Calculated properties

When a C atom (bonded to 3 H and O; one of 4 alike) of intact adsorbed Ti(OMe)4 on a-SiO<sub>2</sub> functionalized with OH at 4.1 groups/nm² (coverage 0.69 per nm²) is calculated with r2SCAN+rVV10 (remark: one small patch, and a learned potential made the glass; the surface is metastable, as it has a lower form), the bond distance R(C–H) is 1.09 Å, the bond distance R(C–O) is 1.44 Å and the Δz above the uppermost heavy atom of the adsorbate-free surface is 1.0 Å.
We ran r2SCAN+rVV10 on a C atom (in C7H18NSi, which has no bond to the surface; bonded to 2 H, N and C; one of 2 alike) of reacted trimethyl(pyrrolidino)silane (turned into C7H18NSi (with H from the slab, with no bond to the surface)) on O-terminated TiN(111) (1 ML of O on the sites of the next N layer, with H on one third of the O atoms) (coverage 1.08 per nm²) (remark: an idealized termination; other products may be lower) and found that its bond distance R(C–H) is 1.09 Å, its bond distance R(C–N) is 1.51 Å, its bond distance R(C–C) is 1.52 Å and its Δz above the uppermost heavy atom of the adsorbate-free surface is 2.7 Å.
We ran RPBE at r2SCAN's lattice on C on Si's site next to interstitial H in diamond cubic Si in Fd-3m (charge -1, C3v symmetry) and found that its d(C–H) at the defect (64-atom host supercell, 1 k-point) is 1.145 Å.
When a C atom (bonded to 2 H and O, and to Ru of the surface) of intact adsorbed HCHO on bare Ru(0001) surface (coverage 0.99 per nm²) is calculated with r2SCAN+rVV10, the bond distance R(C–H) is 1.10 Å, the bond distance R(C–O) is 1.40 Å, the C(adsorbate)-Ru(surface) bond distance is 2.12 Å and the Δz above the uppermost heavy atom of the adsorbate-free surface is 2.0 Å.
We ran r2SCAN+rVV10 on a C atom (bonded to H and 2 C; one of 5 alike) of intact adsorbed aniline on clean m-HfO<sub>2</sub>(-111) (coverage 0.76 per nm²) and found that its bond distance R(C–H) is 1.08 Å, its shortest C–C bond length is 1.39 Å, its maximum bond distance r<sub>max</sub>(C–C) is 1.40 Å and its Δz above the uppermost heavy atom of the adsorbate-free surface is 1.7 Å.
When a C atom (in C9H24HfN3; bonded to 3 H and C; one of 3 alike) of the adsorbed product of the step Hf(NEtMe)4 → Hf(NEtMe)3* + NEtMe* on clean m-ZrO<sub>2</sub>(-111) (coverage 0.75 per nm²) is calculated with r2SCAN+rVV10 (remark: the product may have lower forms), the bond distance R(C–H) is 1.09 Å, the bond distance R(C–C) is 1.52 Å and the Δz above the uppermost heavy atom of the adsorbate-free surface is 3.5 Å.
When a C atom (in CH3O; bonded to 3 H and O) of reacted SiMe3(OMe) (split into C3H9Si (on O) and CH3O (on Mo)) on half-monolayer (2×1) phase of O in triply coordinated sites on Mo(110) (coverage 0.89 per nm²) is calculated with r2SCAN+rVV10 (remark: other products may be lower), the bond distance R(C–H) is 1.09 Å, the bond distance R(C–O) is 1.44 Å and the Δz above the uppermost heavy atom of the adsorbate-free surface is 1.7 Å.
We ran r2SCAN+rVV10 on a C atom (bonded to H, 2 C and Ir; one of 6 alike) of intact adsorbed (1,3-cyclohexadiene)(methylcyclopentadienyl)iridium on bare Ir(111) (coverage 0.98 per nm²) (remark: partly dissociated, with a bond stretched by over 18%) and found that its bond distance R(C–H) is 1.09 Å, its shortest C–C bond length is 1.43 Å, its maximum bond distance r<sub>max</sub>(C–C) is 1.51 Å, its bond distance R(C–Ir) is 2.17 Å and its Δz above the uppermost heavy atom of the adsorbate-free surface is 3.9 Å.